compound & space group & theory & result \\
\hline
Zn2NiSc3 & Cmmm & r2SCAN meta-GGA & elastic constant (C11) 162 GPa; elastic constant (C12) 36.3 GPa; elastic constant (C13) 69.7 GPa; elastic constant (C22) 169 GPa; elastic constant (C23) 72.7 GPa; elastic constant (C33) 134 GPa \\
Sn3GaHf5 & P63/mcm & r2SCAN meta-GGA & interband ε2 (3 eV) 15; interband ε2 (5 eV) 11 \\